the aqueous oxidation of the Ge-H bond of Ge(GeH3)3-H (a cluster model of germanium) by ClO⁻, 3 further explicit waters, etchant at 1 mol/L, one-step oxidation by ωB97M-V/SMD//B3LYP-D4 (remark: this method missed its lab check; B3LYP-D4 and ωB97M-V disagree, so the saddle may be misplaced; only the oxidant's O transfer was searched, and its Cl transfer may be much faster; ωB97M-V's barriers for Ge and SiGe are far above those from measured etch rates) -> contribution of the gas-phase electronic energy to Δ‡G at T = 25 °C 51.2 kJ/mol, continuum solvation contribution to the Gibbs energy of activation at 25 °C 14.3 kJ/mol, ZPE correction to the activation free energy at 25 °C -4.5 kJ/mol, thermal enthalpy correction to ΔG‡ (excluding ZPE) at 25 °C 4.4 kJ/mol, entropic contribution (−TΔS‡) to the Gibbs free energy of activation at 25 °C 43.4 kJ/mol
aqueous cleavage of the Si-O bond of Si(OH)2-O in the ring Si(OH)2O(SiH2O)3 (a cluster model of SiO2) by HF with H3PO4, 1 M pre-complexed etchant, +3 explicit H2O, associative route by ωB97M-V/SMD//B3LYP-D4 (remark: this method missed its lab check) -> contribution of the gas-phase electronic energy to Δ‡G at T = 25 °C -20.7 kJ/mol, continuum solvation contribution to the Gibbs energy of activation at 25 °C 0.0 kJ/mol, ZPE correction to the activation free energy at 25 °C 12.7 kJ/mol, thermal enthalpy correction to ΔG‡ (excluding ZPE) at 25 °C -3.4 kJ/mol, entropic contribution (−TΔS‡) to the Gibbs free energy of activation at 25 °C 67.8 kJ/mol
aq. H$_{2}$O$_{2}$ oxidation of GaCl$_{2}$(H$_{2}$O)-PH$_{2}$ (Ga-P bond, GaP cluster model), with 3 extra water molecules treated explicitly, 1 mol L⁻¹ etchant, oxidation via a multistep mechanism by ωB97M-V/SMD//B3LYP-D4 (remark: this method missed its lab check; B3LYP-D4 and ωB97M-V disagree, so the saddle may be misplaced; probably too high, as this functional overestimates saddles with a long O-O bond; the metal has fewer neighbors than in many solids, so may react far more easily than its film; the metal may hold too few waters; ωB97M-V's barriers on metals are below measured ones) -> contribution of the gas-phase electronic energy to Δ‡G at T = 25 °C -54.1 kJ/mol, continuum solvation contribution to the Gibbs energy of activation at 25 °C 105.3 kJ/mol, ZPE correction to the activation free energy at 25 °C -5.5 kJ/mol
Ti(OH)$_{3}$–OTi(OH)$_{3}$ + H2O (aqueous Ti–O cleavage, TiO$_{2}$ cluster model), hydrolytic cleavage in neat water with 2 additional explicit waters by ωB97M-V/SMD//B3LYP-D4 (remark: this method missed its lab check; the metal has fewer neighbors than in many solids, so may react far more easily than its film; the metal may hold too few waters; ωB97M-V's barriers on metals are below measured ones; forms with a further bridge, which can be much lower, were left out) -> contribution of the gas-phase electronic energy to Δ‡G at T = 25 °C -49.0 kJ/mol, continuum solvation contribution to the Gibbs energy of activation at 25 °C 25.4 kJ/mol, ZPE correction to the activation free energy at 25 °C 11.7 kJ/mol, thermal enthalpy correction to ΔG‡ (excluding ZPE) at 25 °C -5.6 kJ/mol, entropic contribution (−TΔS‡) to the Gibbs free energy of activation at 25 °C 58.3 kJ/mol
Ge-Ge bond cleavage in Ge(GeH$_{3}$)$_{2}$F-GeH$_{3}$ (a cluster model of germanium) by OH⁻ in aqueous solution, with 3 extra explicit water molecules and 1 M etchant, via an associative route by ωB97M-V/SMD//B3LYP-D4 (remark: this method missed its lab check; ωB97M-V's barriers for Ge and SiGe are far above those from measured etch rates) -> contribution of the gas-phase electronic energy to Δ‡G at T = 25 °C 81.3 kJ/mol, continuum solvation contribution to the Gibbs energy of activation at 25 °C 21.0 kJ/mol, ZPE correction to the activation free energy at 25 °C -12.8 kJ/mol, thermal enthalpy correction to ΔG‡ (excluding ZPE) at 25 °C -4.4 kJ/mol, entropic contribution (−TΔS‡) to the Gibbs free energy of activation at 25 °C 8.7 kJ/mol
oxidation by aqueous H$_{2}$SO$_{5}$ of the Si-Si bond at a (100)-like Si(OH)F-Si edge site of the H-terminated Si10 cage model of silicon, nonconcerted oxidation, 3 additional explicit H₂O, 1 M preformed etchant complex by ωB97M-V/SMD//B3LYP-D4 (remark: this method missed its lab check; a lower path may exist) -> contribution of the gas-phase electronic energy to Δ‡G at T = 25 °C 52.5 kJ/mol, continuum solvation contribution to the Gibbs energy of activation at 25 °C -49.5 kJ/mol, ZPE correction to the activation free energy at 25 °C 5.3 kJ/mol, thermal enthalpy correction to ΔG‡ (excluding ZPE) at 25 °C -2.6 kJ/mol, entropic contribution (−TΔS‡) to the Gibbs free energy of activation at 25 °C 64.4 kJ/mol
HF-mediated Ge–Se bond scission in the GeSe model cluster GeH$_{2}$(OH)-SeGeH$_{3}$ in water, with 3 extra explicit water molecules and 1 M etchant, via an associative route by ωB97M-V/SMD//B3LYP-D4 (remark: this method missed its lab check) -> contribution of the gas-phase electronic energy to Δ‡G at T = 25 °C 37.6 kJ/mol, continuum solvation contribution to the Gibbs energy of activation at 25 °C -31.9 kJ/mol, ZPE correction to the activation free energy at 25 °C 8.4 kJ/mol, thermal enthalpy correction to ΔG‡ (excluding ZPE) at 25 °C -0.4 kJ/mol, entropic contribution (−TΔS‡) to the Gibbs free energy of activation at 25 °C 51.7 kJ/mol
aqueous cleavage of the Si-H bond of SiH2(NH2)-H (a cluster model of hydrogen-rich nitride or polysilazane) by F⁻, with 3 extra explicit water molecules and 1 M etchant, via an associative route by ωB97M-V/SMD//B3LYP-D4 (remark: this method missed its lab check) -> contribution of the gas-phase electronic energy to Δ‡G at T = 25 °C -20.1 kJ/mol, continuum solvation contribution to the Gibbs energy of activation at 25 °C 10.7 kJ/mol, ZPE correction to the activation free energy at 25 °C 18.1 kJ/mol, thermal enthalpy correction to ΔG‡ (excluding ZPE) at 25 °C -7.0 kJ/mol, entropic contribution (−TΔS‡) to the Gibbs free energy of activation at 25 °C 62.7 kJ/mol
the aqueous cleavage of the Si-C bond of Si(OH)-CH2 at a corner of the cage Si4(CH2)6, whose other corners bear H (a cluster model of SiC) by acid hydrolysis with H3O⁺, 3 further explicit waters, etchant at 1 mol/L, dissociative path by ωB97M-V/SMD//B3LYP-D4 (remark: this method missed its lab check; probably too high, as the hydronium must stay beside the bond) -> contribution of the gas-phase electronic energy to Δ‡G at T = 25 °C 27.9 kJ/mol, continuum solvation contribution to the Gibbs energy of activation at 25 °C 70.2 kJ/mol, ZPE correction to the activation free energy at 25 °C 2.8 kJ/mol, thermal enthalpy correction to ΔG‡ (excluding ZPE) at 25 °C -2.1 kJ/mol, entropic contribution (−TΔS‡) to the Gibbs free energy of activation at 25 °C 59.0 kJ/mol
Si-H oxidation at an edge Si(OH)-H site of an H-terminated Si₁₀ cluster model of Si(100), by aqueous H$_{2}$O$_{2}$/HCl, nonconcerted oxidation, 3 additional explicit H₂O, 1 M preformed etchant complex by ωB97M-V/SMD//B3LYP-D4 (remark: this method missed its lab check) -> contribution of the gas-phase electronic energy to Δ‡G at T = 25 °C 38.4 kJ/mol, continuum solvation contribution to the Gibbs energy of activation at 25 °C 17.2 kJ/mol, ZPE correction to the activation free energy at 25 °C -2.7 kJ/mol, thermal enthalpy correction to ΔG‡ (excluding ZPE) at 25 °C -0.7 kJ/mol, entropic contribution (−TΔS‡) to the Gibbs free energy of activation at 25 °C 58.8 kJ/mol
the aqueous cleavage of the Si-O bond of Si(OSiH3)2(CH3)-OSiH3 (a cluster model of a low-k organosilicate) by H3PO4 with H3O⁺, 3 further explicit waters, etchant at 1 mol/L, its parts already together, direct path with no adduct by ωB97M-V/SMD//B3LYP-D4 (remark: this method missed its lab check) -> contribution of the gas-phase electronic energy to Δ‡G at T = 25 °C 11.5 kJ/mol, continuum solvation contribution to the Gibbs energy of activation at 25 °C -2.8 kJ/mol, ZPE correction to the activation free energy at 25 °C 6.8 kJ/mol, thermal enthalpy correction to ΔG‡ (excluding ZPE) at 25 °C -2.1 kJ/mol
the aqueous cleavage of the Si-N bond of Si(OSi(OH)3)(OH)2-NHSiH3 (a cluster model of nitride with silica on it) by F⁻ with NH4⁺, 3 further explicit waters, etchant at 1 mol/L, its parts already together, associative path by ωB97M-V/SMD//B3LYP-D4 (remark: this method missed its lab check; ωB97M-V's Si-N barriers are far below those from measured etch rates) -> contribution of the gas-phase electronic energy to Δ‡G at T = 25 °C -52.0 kJ/mol, continuum solvation contribution to the Gibbs energy of activation at 25 °C 0.9 kJ/mol, ZPE correction to the activation free energy at 25 °C 22.2 kJ/mol, thermal enthalpy correction to ΔG‡ (excluding ZPE) at 25 °C -8.3 kJ/mol, entropic contribution (−TΔS‡) to the Gibbs free energy of activation at 25 °C 75.4 kJ/mol